Compound; Space group; System; Functional; Remark; Result
Hf3GeO8; I-42m; -; GLLB-SC; -; computed band gap 7.57 eV
trigonal manganese hafnium nitride (MnHfN₂); P3m1, No. 156; in the ZnHfN₂ lattice; DFT (LDA); doubtful: the cell isn't fully relaxed; net moment 0.27 μB per atom